DFT results

amorphous In-Ga-Zn oxide (In:Ga:Zn = 1:1:4), Zn atom (bonded to 4 O; 3.16 Å from the defect) at an O vacancy holding one H (charge +1; as H on metal; the missing O was bonded to 1 Ga and 3 Zn; nearest metals Ga at 1.7 Å, Zn at 1.9 Å, Zn at 2.5 Å, Zn at 2.6 Å and Zn at 3.2 Å) / r2SCAN (remark: not checked against measurements; a learned potential made the glass; includes a lasting rearrangement of the glass; without the cell's charged background, about 0.2 eV higher per unit of positive charge; with the core hole its sign may differ) / initial-state Zn 1s core-level shift (CLS) from the mean Zn binding energy in the defect-free film: 0.29 eV / initial-state zinc 1s core-electron binding energy minus that of the same atom without the defect: -0.12 eV
low-density amorphous InGaZnO4 (4.75 g/cm³), Zn atom (bonded to 3 O; 2.83 Å from the defect) at an O vacancy (charge +2; the missing O was bonded to 1 In and 2 Zn; nearest metals In at 2.3 Å, Zn at 2.5 Å, Zn at 2.8 Å, Ga at 3.2 Å and Ga at 3.4 Å) / r2SCAN (remark: not checked against measurements; a learned potential made the glass; without the cell's charged background, about 0.2 eV higher per unit of positive charge; with the core hole its sign may differ) / initial-state Zn 1s core-level shift (CLS) from the mean Zn binding energy in the defect-free film: 1.10 eV / initial-state zinc 1s core-electron binding energy minus that of the same atom without the defect: 1.03 eV
amorphous In-Ga-Zn oxide (In:Ga:Zn = 1:3:6), Zn atom (bonded to 5 O; 3.78 Å from the defect) at interstitial H (charge +1; as a hydroxyl; nearest metals Ga at 2.3 Å, Zn at 2.5 Å, In at 2.6 Å, In at 2.9 Å and Ga at 2.9 Å) / r2SCAN (remark: not checked against measurements; a learned potential made the glass; without the cell's charged background, about 0.2 eV higher per unit of positive charge; with the core hole its sign may differ) / initial-state Zn 1s core-level shift (CLS) from the mean Zn binding energy in the defect-free film: -0.51 eV / initial-state zinc 1s core-electron binding energy minus that of the same atom without the defect: -0.10 eV